DFT results

cristobalite-like boron phosphate; r2SCAN; GH: 65.65 GPa; polycrystalline Young's modulus (Hill): 146.7 GPa; elastic constant C11: 159.0 GPa; elastic constant C12: -39.78 GPa; elastic constant C13: 50.38 GPa
tetragonal Al1 Li1 S4 Zn2 [No. 121]; PET-MAD-S 1.6+D3(BJ) (machine-learned potential); GH: 29.84 GPa; polycrystalline Young's modulus (Hill): 77.36 GPa; elastic constant C11: 87.58 GPa; elastic constant C12: 48.60 GPa; elastic constant C13: 52.62 GPa; elastic constant C33: 86.29 GPa
tetragonal Ge2 Ru5 Si3 [No. 123]; PET-OMAD-S (machine-learned potential); GH: 100.7 GPa; polycrystalline Young's modulus (Hill): 264.6 GPa; elastic constant C11: 422.9 GPa; elastic constant C12: 144.3 GPa; elastic constant C13: 146.7 GPa; elastic constant C33: 412.6 GPa
monoclinic Al4 Au4 Ti3 Zr1 [No. 12]; PET-OMat-S (machine-learned potential); GH: 55.54 GPa; polycrystalline Young's modulus (Hill): 144.4 GPa; highest Gamma-point phonon wavenumber of the calculated cell: 320.3 cm⁻¹; isotropic Poisson ratio (VRH): 0.300; isotropic aggregate VP: 4.599 km/s; speed of sound (shear waves, polycrystal): 2.457 km/s
orthorhombic Ba1 S2 Se2 Tl2 [No. 66]; MACE-MPA-0 (machine-learned potential); GH: 12.69 GPa; polycrystalline Young's modulus (Hill): 32.66 GPa; isotropic Poisson ratio (VRH): 0.287; isotropic aggregate VP: 2.720 km/s; speed of sound (shear waves, polycrystal): 1.487 km/s; elastic-constant Debye temperature TD: 155.9 K
monoclinic Hg1 Mg1 S2 [No. 12]; SG4; GH: 15.79 GPa; polycrystalline Young's modulus (Hill): 40.81 GPa; isotropic Poisson ratio (VRH): 0.293; isotropic aggregate VP: 3.092 km/s; speed of sound (shear waves, polycrystal): 1.674 km/s
tetragonal As1 La1 P1 Ru2 [No. 107]; SevenNet-0 (machine-learned potential); GH: 17.53 GPa; polycrystalline Young's modulus (Hill): 49.83 GPa; elastic constant C11: 195.7 GPa; elastic constant C12: 110.1 GPa; elastic constant C13: 81.72 GPa; elastic constant C33: 100.8 GPa
ZrSc5C3 [Cm]; PET-OMat-S (machine-learned potential); GH: 45.93 GPa; polycrystalline Young's modulus (Hill): 115.5 GPa; highest Gamma-point phonon wavenumber of the calculated cell: 545.1 cm⁻¹; mixing energy relative to Sc₂C and Zr₂C in the R3̄m structure: 6.912 meV per atom; isotropic Poisson ratio (VRH): 0.257; isotropic aggregate VP: 6.180 km/s
Ga2AlP2As [Cm]; GFN1-xTB (tight binding); GH: 34.33 GPa; polycrystalline Young's modulus (Hill): 87.42 GPa; isotropic Poisson ratio (VRH): 0.273; empirically estimated Vickers hardness: 5.184 GPa; isotropic aggregate VP: 5.417 km/s; speed of sound (shear waves, polycrystal): 3.026 km/s
Ta3NbNi4Ga4 [P-43m]; SevenNet-l3i5 (machine-learned potential); GH: 22.35 GPa; polycrystalline Young's modulus (Hill): 64.27 GPa; highest Gamma-point phonon wavenumber of the calculated cell: 255.9 cm⁻¹; mixing energy relative to TaNiGa and NbNiGa in the F4̄3m structure: -1.425 meV per atom; isotropic Poisson ratio (VRH): 0.438; isotropic aggregate VP: 4.461 km/s
monoclinic Ac2 Cs2 S1 Se3 [No. 6]; PBEsol; GH: 17.75 GPa; polycrystalline Young's modulus (Hill): 45.15 GPa; highest Gamma-point phonon wavenumber of the calculated cell: 193.3 cm⁻¹; mixing energy relative to CsAcS₂ and CsAcSe₂ in the R3̄m structure: 2.926 meV per atom; isotropic Poisson ratio (VRH): 0.272; isotropic aggregate VP: 3.172 km/s
orthorhombic Ca1 La1 Si2 [No. 63]; PET-OMAD-S (machine-learned potential); GH: 38.70 GPa; polycrystalline Young's modulus (Hill): 93.87 GPa; isotropic Poisson ratio (VRH): 0.213; isotropic aggregate VP: 5.106 km/s; speed of sound (shear waves, polycrystal): 3.084 km/s; elastic-constant Debye temperature TD: 351.9 K
rhombohedral Pb3 S4 Se1 Sn2 [No. 160]; PET-OMAD-S (machine-learned potential); GH: 24.88 GPa; polycrystalline Young's modulus (Hill): 64.47 GPa; elastic constant C11: 85.17 GPa; elastic constant C12: 27.78 GPa; elastic constant C13: 44.63 GPa; elastic constant C33: 68.81 GPa
orthorhombic Ge1 Si2 Sn3 [No. 44]; PET-OMAD-S (machine-learned potential); GH: 25.26 GPa; polycrystalline Young's modulus (Hill): 65.65 GPa; isotropic Poisson ratio (VRH): 0.300; empirically estimated Vickers hardness: 3.814 GPa; isotropic aggregate VP: 4.241 km/s; speed of sound (shear waves, polycrystal): 2.268 km/s
cubic Cu4 Ga1 Sc1 [No. 216]; PET-OMat-S (machine-learned potential); GH: 48.34 GPa; polycrystalline Young's modulus (Hill): 126.5 GPa; elastic constant C11: 152.8 GPa; elastic constant C12: 88.34 GPa; elastic constant C44: 63.46 GPa; isotropic Poisson ratio (VRH): 0.308
MgZnCd5O7 [Cm]; MACE-MPA-0 (machine-learned potential); GH: 23.92 GPa; polycrystalline Young's modulus (Hill): 66.42 GPa; highest Gamma-point phonon wavenumber of the calculated cell: 507.4 cm⁻¹; mixing energy relative to MgZn₆O₇ and MgCd₆O₇ in the Imm2 structure: 2.818 meV per atom; isotropic Poisson ratio (VRH): 0.388; isotropic aggregate VP: 4.734 km/s
trigonal I6 Rh1 Tl1 Zn1 [No. 149]; PET-MAD-S 1.6 (machine-learned potential); GH: 6.76 GPa; polycrystalline Young's modulus (Hill): 17.60 GPa; elastic constant C11: 37.36 GPa; elastic constant C12: 15.80 GPa; elastic constant C13: 9.67 GPa; elastic constant C33: 12.45 GPa
rhombohedral Bi1 Lu2 O6 Y1 [No. 146]; PBEsol; GH: 58.77 GPa; polycrystalline Young's modulus (Hill): 154.5 GPa; elastic constant C11: 250.8 GPa; elastic constant C12: 132.8 GPa; elastic constant C13: 92.77 GPa
cubic Ru1 Te1 Ti1 [No. 216]; PET-OMAD-S (machine-learned potential); GH: 26.87 GPa; polycrystalline Young's modulus (Hill): 75.16 GPa; elastic constant C11: 168.3 GPa; elastic constant C12: 101.1 GPa; elastic constant C44: 23.14 GPa; isotropic Poisson ratio (VRH): 0.399
monoclinic Ag1 Cu5 O2 [No. 8]; MACE-MPA-0 (machine-learned potential); GH: 20.95 GPa; polycrystalline Young's modulus (Hill): 58.57 GPa; highest Gamma-point phonon wavenumber of the calculated cell: 485.9 cm⁻¹; isotropic Poisson ratio (VRH): 0.398; isotropic aggregate VP: 4.013 km/s; speed of sound (shear waves, polycrystal): 1.654 km/s
orthorhombic Fe3 O5 Sr2 [No. 65]; PET-OMat-S (machine-learned potential); GH: 41.48 GPa; polycrystalline Young's modulus (Hill): 107.7 GPa; isotropic Poisson ratio (VRH): 0.298; isotropic aggregate VP: 5.449 km/s; speed of sound (shear waves, polycrystal): 2.924 km/s; elastic-constant Debye temperature TD: 398.9 K
cubic Mg4 O1 Te3 [No. 215]; PBEsol; GH: 13.89 GPa; polycrystalline Young's modulus (Hill): 38.04 GPa; elastic constant C11: 62.99 GPa; elastic constant C12: 41.06 GPa; elastic constant C44: 16.28 GPa; isotropic Poisson ratio (VRH): 0.369
tetragonal Be1 Cu2 Ge1 Se4 [No. 121]; PET-OMAD-S (machine-learned potential); GH: 33.59 GPa; polycrystalline Young's modulus (Hill): 86.96 GPa; elastic constant C11: 96.82 GPa; elastic constant C12: 54.94 GPa; elastic constant C13: 56.73 GPa; elastic constant C33: 104.0 GPa
monoclinic As2 O2 Se1 Sr2 Te2 [No. 12]; MACE-MPA-0 (machine-learned potential); GH: 14.94 GPa; polycrystalline Young's modulus (Hill): 38.59 GPa; highest Gamma-point phonon wavenumber of the calculated cell: 654.6 cm⁻¹; isotropic Poisson ratio (VRH): 0.292; isotropic aggregate VP: 3.150 km/s; speed of sound (shear waves, polycrystal): 1.707 km/s